DFT results

With r²SCAN+rVV10 with HSE06 band edges, we obtain for V_{Ag} in Ag2SnTe2S [Cmc21] a (0/1-) thermodynamic transition level above the valence band edge of 0.07 eV and a (0/1-) thermodynamic transition level below the conduction band edge of 0.52 eV.
With hybrid DFT (HSE06), we obtain for P_{i} in ordered AlAs0.5P0.5 [P-4m2] a (1+/0) thermodynamic transition level above the valence band edge of 1.07 eV, a (1+/0) thermodynamic transition level below the conduction band edge of 0.85 eV, a (0/1-) thermodynamic transition level above the valence band edge of 1.17 eV and a (0/1-) thermodynamic transition level below the conduction band edge of 0.75 eV.
With PBE0, we obtain for the Mg_{Hf}-Ca_{Hf} complex in monoclinic HfO2 [P21/c] (remark: the host may rearrange around Ca_Hf–Mg_Hf(0); the host may rearrange around Ca_Hf–Mg_Hf(-2)) a (0/2-) thermodynamic transition level above the valence band edge of 1.73 eV.
Calculations on F_{O} in BaZn(CO3)F2 [P63/m] with DD-RSH-CAM (remark: further charges may be stable) yield a (1+/1-) thermodynamic transition level above the valence band edge of 6.23 eV and a (1+/1-) thermodynamic transition level below the conduction band edge of 3.65 eV.
With r²SCAN with HSE06 band edges, we obtain for N_{O} in Zn3BeO4 [Pmn21] (Wyckoff site 4b, x = 0.22, y = 0.68, z = 0.6) a (2+/1+) thermodynamic transition level above the valence band edge of 0.09 eV, a (2+/1+) thermodynamic transition level below the conduction band edge of 3.39 eV, a (1+/0) thermodynamic transition level above the valence band edge of 0.86 eV, a (1+/0) thermodynamic transition level below the conduction band edge of 2.62 eV, a (0/1-) thermodynamic transition level above the valence band edge of 1.84 eV and a (0/1-) thermodynamic transition level below the conduction band edge of 1.65 eV.
Calculations on the V_{In}-C_{P} complex in InP with hybrid DFT (HSE06) (remark: C_P–v_In(+1) can rearrange into a lower defect; C_P–v_In(0) can rearrange into a lower defect; C_P–v_In can rearrange into a lower defect) yield a (1+/0) thermodynamic transition level above the valence band edge of 0.55 eV and a (1+/0) thermodynamic transition level below the conduction band edge of 0.80 eV.
With r²SCAN with HSE06 band edges, we obtain for F_{O} in K2NiF4-type Sr2HfO4 (reduced coordinates (0, 0, 0.16), position 4e) (remark: The perfect crystal gains by a distortion that a defect or a carrier set off in another calculation, so it is probably unstable at 0 K, and these numbers are for the undistorted form) a (1+/1-) thermodynamic transition level above the valence band edge of 4.67 eV and a (1+/1-) thermodynamic transition level below the conduction band edge of 0.59 eV.
With DD-RSH-CAM, we obtain for Li_{Cd} in BeCdGe2P4 [I-4] a (0/1-) thermodynamic transition level above the valence band edge of 0.04 eV and a (0/1-) thermodynamic transition level below the conduction band edge of 1.71 eV.